crystal; case; method; remark; infrared intensity (per cell, field normal to the surface) [km/mol]
H-terminated Si(100)-(2×1) (one H per dimer atom); "band of the bend of CH bonded to two C and Ru (the 5th highest in wavenumber of 6 such; 2 modes per cell) at the reacting site after the step Si-H* + RuCp2 → Si-Ru(C5H5)* + CpH, slab model with a cell area of 1.2 nm²"; r²SCAN+rVV10; "not checked against measurements; this method's intensities are noisy on Si and Ge, and weak ones by twofold or more; the product may have lower forms"; 0.3
SiO2 (amorphous, surface OH: 4.1 nm⁻²); "band of the torsion of OH bonded to Si (mixed with the motion of the slab's own bonds; one mode per cell) at the reacting site after the step O-H* + SiMe3Cl → O-SiMe3* + HCl, slab model with a cell area of 1.5 nm²"; rev-vdW-DF2; "not checked against measurements; one small patch, and a learned potential made the glass; the product may have lower forms; less sure, as it couples to atoms that were held"; 5.7